First-principles data

beta-antimony(III) bromide | r2SCAN+rVV10 | mean Bader atomic volume of antimony: 24.0 Å3 | mean Bader atomic volume of bromine: 36.2 Å3
silver monofluoride (No. 193) | r2SCAN | mean Bader atomic volume of silver: 17.5 Å3 | mean Bader atomic volume of fluorine: 14.1 Å3